Task: estimate the B3LYP-D4/C-PCM result for the second intermediate in the aqueous cleavage of the Si-N bond of Si(NH2)2(OH)-NHSiH3 (a cluster model of silicon nitride) by HF with acetic acid (3 further explicit waters, etchant at 1 mol/L, its parts already together, associative path; at this point: adduct).
Answer: angle between the newly formed bond and the leaving-group bond 91 °